{"compound": "A-lanthana", "system": "N dopant on an O site (N_O), net spin 2 μB at charge +3 and 1 μB at charge +2", "method": "HISS", "remark": "one charge is never the lowest (negative U); from an extrapolated curve; such barriers missed their lab check, and real ones can be far lower", "classical capture barrier from the configuration-coordinate curves (electron capture at charge +3) [eV]": 1.34}
{"compound": "sphalerite-type cadmium telluride", "system": "F dopant on a Te site (F_Te), net spin 1 μB at charge 0 and 0 μB at charge -1", "method": "DD-r2SCAN", "remark": "one charge is never the lowest (negative U); it has rearranged away from the named sites; one vibration describes it poorly; from an extrapolated curve; such barriers missed their lab check, and real ones can be far lower", "classical capture barrier from the configuration-coordinate curves (electron capture at charge 0) [eV]": 0.00, "classical capture barrier from the configuration-coordinate curves (hole capture at charge -1) [eV]": 0.29}
{"compound": "beta-gallium(III) oxide", "system": "N–H complex (N_O–H_i), on the O site with 3 Ga neighbours at a mean 1.87 Å, net spin 1 μB at charge +1 and 0 μB at charge 0, in a metastable form at charge 0", "method": "DD-r2SCAN", "remark": "one charge is never the lowest (negative U); the host also self-traps holes; such barriers missed their lab check, and real ones can be far lower", "classical capture barrier from the configuration-coordinate curves (hole capture at charge 0) [eV]": 1.34, "Marcus capture barrier (hole capture at charge 0) [eV]": 1.15}
{"compound": "monoclinic HfO2", "space_group": "P21/c", "system": "Lu on Hf's site next to Lu on Hf's site, net spin 1 μB at charge -1 and 0 μB at charge -2, in a metastable form at charge -2", "method": "r²SCAN", "remark": "one charge is never the lowest (negative U); the pair isn't bound at some charges; the host also self-traps holes; from an extrapolated curve; such barriers missed their lab check, and real ones can be far lower", "classical capture barrier from the configuration-coordinate curves (hole capture at charge -2) [eV]": 0.00, "Marcus capture barrier (hole capture at charge -2) [eV]": 0.01}
{"compound": "monoclinic IGZO", "space_group": "P2/m", "system": "Sn–vacancy complex (Sn_Ga–V_In), with its cations ordered, on the In site with 6 O neighbours at a mean 2.19 Å, net spin 2 μB at charge +2 and 1 μB at charge +1", "method": "r²SCAN", "remark": "the same atoms are lower as another defect; one charge would lose its carrier to a band; from an extrapolated curve; such barriers missed their lab check, and real ones can be far lower", "classical capture barrier from the configuration-coordinate curves (electron capture at charge +2) [eV]": 0.61, "Marcus capture barrier (electron capture at charge +2) [eV]": 0.75, "classical capture barrier from the configuration-coordinate curves (hole capture at charge +1) [eV]": 0.19, "Marcus capture barrier (hole capture at charge +1) [eV]": 0.20}
{"compound": "bixbyite In2O3", "space_group": "Ia-3", "system": "Ti on In's site next to a vacancy of In, on the In site with 6 O neighbours at a mean 2.18 Å and the In site with 6 O neighbours at a mean 2.19 Å, net spin 1 μB at charge -1 and 0 μB at charge -2, in a metastable form at charge -1", "method": "HISS", "remark": "one charge is never the lowest (negative U); such barriers missed their lab check, and real ones can be far lower", "classical capture barrier from the configuration-coordinate curves (electron capture at charge -1) [eV]": 0.01, "Marcus capture barrier (electron capture at charge -1) [eV]": 0.01}
{"compound": "alpha-aluminum oxide", "system": "C–vacancy complex (C_O–V_O), net spin 0 μB at charge 0 and 1 μB at charge -1", "method": "HISS", "remark": "a lower electronic state was found; such barriers missed their lab check, and real ones can be far lower", "classical capture barrier from the configuration-coordinate curves (electron capture at charge 0) [eV]": 0.85, "Marcus capture barrier (electron capture at charge 0) [eV]": 0.84}
{"compound": "wurtzite GaN", "space_group": "P63mc", "system": "Ge on Ga's site next to a vacancy of Ga, net spin 2 μB at charge 0 and 1 μB at charge -1", "method": "HISS", "remark": "from an extrapolated curve; such barriers missed their lab check, and real ones can be far lower", "classical capture barrier from the configuration-coordinate curves (electron capture at charge 0) [eV]": 0.71, "classical capture barrier from the configuration-coordinate curves (hole capture at charge -1) [eV]": 0.58}
{"compound": "MgO", "space_group": "Fm-3m", "system": "Pb on Mg's site, net spin 0 μB at charge +2 and 1 μB at charge +1", "method": "HSE", "remark": "such barriers missed their lab check, and real ones can be far lower", "classical capture barrier from the configuration-coordinate curves (electron capture at charge +2) [eV]": 0.80, "Marcus capture barrier (electron capture at charge +2) [eV]": 0.79, "classical capture barrier from the configuration-coordinate curves (hole capture at charge +1) [eV]": 0.51, "Marcus capture barrier (hole capture at charge +1) [eV]": 0.39}
{"compound": "rutile tin dioxide", "system": "Sc dopant on a Sn site (Sc_Sn), net spin 1 μB at charge 0 and 0 μB at charge -1", "method": "HISS", "remark": "the carrier changes its orbital on the way; such barriers missed their lab check, and real ones can be far lower", "classical capture barrier from the configuration-coordinate curves (electron capture at charge 0) [eV]": 0.33, "Marcus capture barrier (electron capture at charge 0) [eV]": 0.36, "Marcus capture barrier (hole capture at charge -1) [eV]": 0.01}
{"compound": "zincblende gallium arsenide", "system": "As–vacancy complex (As_Ga–V_Ga), net spin 0 μB at charge -1 and 1 μB at charge -2", "method": "DD-r2SCAN", "remark": "from an extrapolated curve; such barriers missed their lab check, and real ones can be far lower", "classical capture barrier from the configuration-coordinate curves (hole capture at charge -2) [eV]": 1.92}
{"compound": "zincblende silicon carbide", "system": "Al dopant on a Si site (Al_Si), net spin 1 μB at charge 0 and 0 μB at charge -1", "method": "DD-r2SCAN", "remark": "such barriers missed their lab check, and real ones can be far lower", "classical capture barrier from the configuration-coordinate curves (electron capture at charge 0) [eV]": 1.49}
{"compound": "monoclinic zirconium dioxide", "system": "C dopant on an O site (C_O), on the O site with 3 Zr neighbours at a mean 2.09 Å, net spin 2 μB at charge +2 and 1 μB at charge +1, in a metastable form at charge +1", "method": "HISS", "remark": "one charge is never the lowest (negative U); the spin is unsure; from an extrapolated curve; such barriers missed their lab check, and real ones can be far lower", "classical capture barrier from the configuration-coordinate curves (electron capture at charge +2) [eV]": 0.49}
{"compound": "diamond cubic silicon", "space_group": "Fd-3m", "system": "Bi–F complex (Bi_Si–F_i), net spin 0 μB at charge +2 and 1 μB at charge +1", "method": "HISS", "remark": "one charge is never the lowest (negative U); the pair isn't bound at some charges; such barriers missed their lab check, and real ones can be far lower", "classical capture barrier from the configuration-coordinate curves (hole capture at charge +1) [eV]": 0.45}
{"compound": "beta-Si3N4", "space_group": "P63/m", "system": "Ti on Si's site next to interstitial H, net spin 1 μB at charge 0 and 0 μB at charge -1, in a metastable form at charge 0", "method": "DD-r2SCAN", "remark": "a lower electronic state was found; one vibration describes it poorly; such barriers missed their lab check, and real ones can be far lower", "classical capture barrier from the configuration-coordinate curves (electron capture at charge 0) [eV]": 0.03}
{"compound": "rutile TiO2", "space_group": "P42/mnm", "system": "Mn on Ti's site, net spin 4 μB at charge -1 and 5 μB at charge -2", "method": "r²SCAN", "remark": "the carrier changes its orbital on the way; depends on the cell's size; the host also self-traps holes; from an extrapolated curve; such barriers missed their lab check, and real ones can be far lower", "classical capture barrier from the configuration-coordinate curves (hole capture at charge -2) [eV]": 0.25, "Marcus capture barrier (hole capture at charge -2) [eV]": 0.29}